First-principles data

Compound	Case	Theory	Remark	Result
oxygen interstitial (O_i) in a-In-Ga-Zn-O with In:Ga:Zn = 1:2:1	where, in charge state 0, a peroxide bond joins an O lying 2.03 Å from Zn and 2.17 Å from In to an O lying 2.18, 2.25 and 2.52 Å from three In atoms, EF at the conduction band bottom, referenced to half the energy of O2	DFT (r2SCAN)	a learned potential made the glass; not checked against measurements, and a related check on crystals missed; one site in one model; a lower form exists	formation energy (charge -2) -1.88 eV
interstitially incorporated O close to where the Al2O3 film meets the 4H-SiC(0001) substrate	0.4 Å into the amorphous Al2O3 from interface 2, the C face, (000-1), of 4H-SiC against Al2O3, bonded to 1 C + 2 Si at charge +2, bonded to 1 Al + 1 C at charge -2, Fermi level at the VBM of 4H-SiC, against O2 molecules	DFT (r2SCAN)	one site in one model; not checked against measurements	formation energy (charge +1) -1.46 eV; formation energy (charge 0) -2.14 eV
Al(N(CH3)2)2Cp/Ni2Al3(10-11) (Al-terminated)	-	optB88-vdW//rev-vdW-DF2	the same calculation in rev-vdW-DF2 missed its lab check; an adsorbate's ring lies on the surface, and has nearly left its metal	formation energy (against Al(N(CH3)2)2Cp(g)) -3.42 eV; formation energy (against Al(s), CH4(g), NH3(g) and H2(g)) 5.50 eV
SiH3SiHSiH3 adsorbed on the CH3O-precovered Si-terminated NbSi2(10-12) surface (7.8 CH3O/nm²)	1.53 nm² of surface per periodic cell	rev-vdW-DF2	this method missed its lab check on clean surfaces; the surface itself rearranges; the layer rearranges into a higher form than its reference, and a lower one may exist	formation energy (against SiH4(g) and H2(g)) 0.65 eV
O vacancy near the HfO2/Ga-terminated GaAs(001) interface	4.4 Å into the amorphous HfO2 from interface 2, the lower cation-terminated (001) face of GaAs against HfO2, at a site bonded to 3 Hf, Fermi level at the VBM of GaAs, against O2 molecules	DFT (r2SCAN)	one site in one model; not checked against measurements	formation energy (charge +1) 5.08 eV; formation energy (charge 0) 6.61 eV
Ru(CH3CH(CH2)CH3)Cl3 adsorbed on Al/Ru-terminated RuAl(110)	-	rev-vdW-DF2	this method missed its lab check	formation energy (against Ru(s), CH4(g), HCl(g) and H2(g)) -0.84 eV
N_O defect near the interface between amorphous HfO2 and the amorphous InGa3Zn2O8 beneath it	0.1 Å into the amorphous InGa3Zn2O8 from interface 1, at a site bonded to 2 Hf + 1 In, Fermi level at the VBM of amorphous InGa3Zn2O8, against N2 molecules and O2 molecules	hybrid DFT (HSE06)	one site in one model; includes a wider rearrangement of the stack; not converged with the cell's size; its depth differs with its charge; not checked against measurements	formation energy (charge +1) 1.76 eV
nitrogen vacancy near the Si3N4/GaN(1-100) interface	4.1 Å deep in amorphous Si3N4 from interface 2, site coordinated to 3 Si, EF = 0 measured from the GaN VBM, molecular N2 reference	HISS	one site in one model; not checked against measurements	formation energy (charge +1) 0.34 eV; formation energy (charge 0) 4.57 eV; formation energy (charge -1) 8.83 eV
oxygen interstitial (O_i) in a-In-Ga-Zn-O with In:Ga:Zn = 2:1:3	at a site where it rests at charge 0 as a peroxide ion, with O bonded to Zn at 1.95 Å, Zn at 2.13 Å, In at 2.24 Å, and O bonded to Zn at 2.02 Å, Ga at 2.16 Å, Zn at 2.47 Å, Fermi level at the conduction band minimum, against ½O2	DD-PBE0	a learned potential made the glass; not checked against measurements, and a related check on crystals missed; a single hole may be bound too weakly; one site in one model; a lower form of another sort isn't counted	formation energy (charge -1) 0.37 eV
H_i in the interfacial region of GeO2 on Ge(110)	1.8 Å into the amorphous GeO2 from interface 2, bonded to 1 O at charge +1, bonded to 1 O at charge -1, Fermi level at the VBM of Ge, against H2 molecules	DFT (r2SCAN)	one site in one model; its depth differs with its charge; not checked against measurements	formation energy (charge +1) 0.05 eV
P on In's site near the interface of pseudomorphic In0.5Ga0.5As on InP(001)	3.8 Å into the InP from interface 1, at a site bonded to 4 P, Fermi level at the VBM of In0.5Ga0.5As, against black P and tetragonal In	DFT (r2SCAN)	one site in one model; not checked against measurements	formation energy (charge +2) 2.21 eV; formation energy (charge +1) 2.41 eV; formation energy (charge 0) 2.76 eV; formation energy (charge -1) 3.73 eV
CH3O(ads) on Ru(0001) at a preadsorbed dmpd coverage of 1.3 nm⁻²	1.59 nm² cell, dmpd: 2,4-dimethylpentadienyl	RPBE//rev-vdW-DF2	the same calculation in rev-vdW-DF2 missed its lab check on clean surfaces	formation energy (against CH4(g), H2O(g) and H2(g)) 1.33 eV
O interstitial near the Al2O3/Al0.25Ga0.75N(0001) interface	5.4 Å into the Al0.25Ga0.75N from interface 2, the N face, (000-1), of Al0.25Ga0.75N against Al2O3, bonded to 2 Al + 2 Ga at charge +2, bonded to 2 Al + 1 N at charge 0, Fermi level at the VBM of Al0.25Ga0.75N, against O2 molecules	DFT (r2SCAN)	one site in one model; includes a wider rearrangement of the stack; the defect moves or rebonds away from this site; not checked against measurements	formation energy (charge +2) -0.82 eV; formation energy (charge +1) 0.15 eV
In_As near the HfO2/In-terminated InAs(001) interface	5.0 Å into the InAs from interface 2, the lower cation-terminated (001) face of InAs against HfO2, at a site bonded to 4 In, Fermi level at the VBM of InAs, against tetragonal In and grey As	hybrid DFT (HSE06)	one site in one model; a hybrid's energy for a metal is a doubtful reference; not checked against measurements	formation energy (charge +2) 2.42 eV; formation energy (charge +1) 2.34 eV; formation energy (charge 0) 2.51 eV; formation energy (charge -1) 2.98 eV; formation energy (charge -2) 3.77 eV
near-interfacial O_i defect in an a-Al2O3/a-In3GaZn2O8 stack	2.5 Å into the amorphous In3GaZn2O8 from interface 2, bonded to 1 Ga + 2 In + 1 Zn at charge +1, bonded to 3 In + 1 Zn at charge -2, Fermi level at the VBM of amorphous In3GaZn2O8, against O2 molecules	hybrid DFT (HSE06)	one site in one model; the defect moves or rebonds away from this site; not checked against measurements	formation energy (charge +1) 0.23 eV
BF* on Rh(100)	-	optB88-vdW//rev-vdW-DF2	the same calculation in rev-vdW-DF2 missed its lab check	formation energy (against BH3(g), HF(g) and H2(g)) -3.30 eV
C_Si near the 4H-SiC(11-20)/SiO2 interface	0.6 Å into the amorphous SiO2 from interface 2, at a site bonded to 1 C + 3 O, Fermi level at the VBM of 4H-SiC, against graphite and Si	DFT (r2SCAN)	one site in one model; not checked against measurements	formation energy (charge +2) 5.51 eV; formation energy (charge +1) 5.65 eV; formation energy (charge 0) 5.62 eV
Cu(CH3) on η2-CuAl(001) with mixed Al/Cu termination (cell axes ordered b < c < a)	-	rev-vdW-DF2	this method missed its lab check	formation energy (against Cu(s), CH4(g) and H2(g)) 0.46 eV
interstitial O near the interface of amorphous HfO2 on amorphous InGaZnO4	1.1 Å into the amorphous HfO2 from interface 2, bonded to 1 Hf + 1 O + 1 Zn at charge +2, bonded to 3 Hf at charge -2, Fermi level at the VBM of amorphous InGaZnO4, against O2 molecules	hybrid DFT (HSE06)	one site in one model; not checked against measurements	formation energy (charge 0) 1.01 eV; formation energy (charge -1) 3.93 eV; formation energy (charge -2) 5.79 eV
HfCpCl2 adsorbed on Si-terminated HfSi(210) (axes b < c < a)	-	r2SCAN+rVV10//rev-vdW-DF2	the same calculation in rev-vdW-DF2 missed its lab check	formation energy (against Hf(s), CH4(g), HCl(g) and H2(g)) -0.21 eV
Zr(cyclo[C(CH3)CHCCHCH]) adsorbed on Al-terminated D023-ZrAl3(110)	-	optB88-vdW//rev-vdW-DF2	the same calculation in rev-vdW-DF2 missed its lab check	formation energy (against Zr(s), CH4(g) and H2(g)) 4.72 eV
V_O near the a-La2O3/a-SiO2 interface	with the Fermi level at the a-La2O3 VBM and O2 molecules as reference state, 0.3 Å into a-SiO2 from interface 1, bonds to 2 lanthanum and 1 silicon	hybrid DFT (HSE06)	one site in one model; not converged with the cell's size; not checked against measurements	formation energy (charge +2) 0.79 eV
interstitial O in amorphous Ga-Zn oxide (Ga:Zn = 1:5)	at a site where it rests at charge 0 as a peroxide ion, with O bonded to Ga at 1.93 Å, Zn at 2.03 Å, Zn at 2.18 Å, and O bonded to Zn at 2.07 Å, Ga at 2.25 Å, Fermi level at the conduction band minimum, against ½O2	hybrid DFT (HSE06)	a learned potential made the glass; not checked against measurements, and a related check on crystals missed; one site in one model; includes a lasting rearrangement of the glass	formation energy (charge -2) -1.46 eV
SiH2I adsorbed on a silicon-terminated C54 TiSi2(111) surface already carrying 4.4 CH3CH(CH3)O per square nanometer	1.36 nm² of surface per periodic cell	r2SCAN+rVV10//rev-vdW-DF2	the same calculation in rev-vdW-DF2 missed its lab check on clean surfaces; the surface itself rearranges; the layer rearranges into a higher form than its reference, and a lower one may exist; the layer has a lower arrangement that the search missed; the search may have missed a lower arrangement of the layer	formation energy (against SiH4(g), HI(g) and H2(g)) -0.63 eV; change in adsorption energy from the clean surface (positive if weaker) 0.84 eV